crystal	symmetry	case	theory	result
AlHf₂MgNi₄	P3̄m1, trigonal	-	r2SCAN	cell parameter a 4.115 Å; lattice constant c 7.962 Å; calculated density 9.146 g/cm^3; mean nearest-neighbour distance 2.520 Å; minimum interatomic distance 2.473 Å
RhCo3	P63/mmc	neutral Rh-on-Co antisite, 24-atom cell	PBEsol	density of states within about 0.4 eV of the Fermi energy 1.232 states/eV per atom; spin polarisation near the Fermi level -6.18 %; M_tot per cell 31.38 μB; largest single-site spin moment (m_max) 1.694 μB